Formula  Symmetry  Case  Functional  Result
Zr₂CuSi₄  Cmcm, No. 63  (150) surface  r2SCAN+rVV10  γ_surf 2.02 J m-2
Li₂FeInO₄  I4̄m2, No. 119  -  HSE06, on the structure from r2SCAN+U  clamped-ion dielectric permittivity ε(∞) 4.38
ordered ZnSe₀.₇₅S₀.₂₅  I4̄2m, No. 121  -  r2SCAN+rVV10  modulus of elasticity in shear 31 GPa; elastic modulus 81 GPa
Ta₃NbC  C2/m, No. 12  -  r2SCAN  modulus of elasticity in shear 85 GPa; elastic modulus 225 GPa